* CoCrFeO4 (Imma), Pb substituting for Fe, 1 in 4: PBEsol+DMFT (remark: not the ground state) largest screened d-shell local moment in the paramagnetic phase 4.770 Bohr magnetons, highest instantaneous on-site magnetic moment of the d electrons 4.793 Bohr magnetons
* rhombohedral CsLi<sub>3</sub>Ta<sub>3</sub>NbS<sub>12</sub> (R-3, No. 148): PBEsol+DMFT largest screened d-shell local moment in the paramagnetic phase 0.000 Bohr magnetons, highest instantaneous on-site magnetic moment of the d electrons 1.652 Bohr magnetons
* tetragonal CaMnRuSi<sub>2</sub> (I-4m2, No. 119), Al substituting for Si (Al<sub>Si</sub>), site fraction 1/10: PBEsol+DMFT largest screened d-shell local moment in the paramagnetic phase 2.742 Bohr magnetons, highest instantaneous on-site magnetic moment of the d electrons 3.079 Bohr magnetons
* rhombohedral Ag<sub>4</sub>Mn<sub>3</sub>Te<sub>8</sub> (R-3m, No. 166): PBEsol+DMFT largest screened d-shell local moment in the paramagnetic phase 3.751 Bohr magnetons, highest instantaneous on-site magnetic moment of the d electrons 3.884 Bohr magnetons
* Ruddlesden–Popper Sr3V2O7 (I4/mmm): PBEsol+DMFT largest screened d-shell local moment in the paramagnetic phase 0.426 Bohr magnetons, highest instantaneous on-site magnetic moment of the d electrons 1.574 Bohr magnetons
* tetragonal Y<sub>2</sub>Ir<sub>4</sub>CoSi<sub>3</sub> (P-4m2, No. 115), Ag substituting for Ir (Ag<sub>Ir</sub>) (site 1 of 3), site fraction 1/16: PBEsol+DMFT largest screened d-shell local moment in the paramagnetic phase 0.767 Bohr magnetons, highest instantaneous on-site magnetic moment of the d electrons 1.624 Bohr magnetons
* rhombohedral Co<sub>2</sub>AgAl<sub>4</sub> (R3m, No. 160), (11-20) slab, thickness t = 5.6 Å: PBEsol+DMFT largest screened d-shell local moment in the paramagnetic phase 1.271 Bohr magnetons, highest instantaneous on-site magnetic moment of the d electrons 1.691 Bohr magnetons, quasiparticle mass enhancement factor m*/m<sub>b</sub> 2.699
* orthorhombic ScNiCu (Cmcm, No. 63), (100) slab, thickness t = 5.9 Å: PBEsol+DMFT largest screened d-shell local moment in the paramagnetic phase 0.025 Bohr magnetons, highest instantaneous on-site magnetic moment of the d electrons 0.975 Bohr magnetons, quasiparticle mass enhancement factor m*/m<sub>b</sub> 1.069
* SrCuMnSe3 (Cmcm), neutral Se vacancy (3-fold site), 36-atom cell: PBEsol+DMFT largest screened d-shell local moment in the paramagnetic phase 4.320 Bohr magnetons, highest instantaneous on-site magnetic moment of the d electrons 4.381 Bohr magnetons
* tetragonal MnFeAl<sub>4</sub> (P4/mmm, No. 123), (101) slab, thickness t = 5.6 Å: PBEsol+DMFT largest screened d-shell local moment in the paramagnetic phase 2.916 Bohr magnetons, highest instantaneous on-site magnetic moment of the d electrons 3.207 Bohr magnetons
* cubic Fe<sub>3</sub>Ge (Pm-3n, No. 223), neutral vacancy on the Fe sublattice (V<sub>Fe</sub>), 32-atom host supercell: PBEsol+DMFT largest screened d-shell local moment in the paramagnetic phase 1.986 Bohr magnetons, highest instantaneous on-site magnetic moment of the d electrons 2.449 Bohr magnetons
* cubic V<sub>4</sub>Co<sub>3</sub>Ru (Im-3m, No. 229): PBEsol+DMFT largest screened d-shell local moment in the paramagnetic phase 0.896 Bohr magnetons, highest instantaneous on-site magnetic moment of the d electrons 1.948 Bohr magnetons, quasiparticle mass enhancement factor m*/m<sub>b</sub> 2.286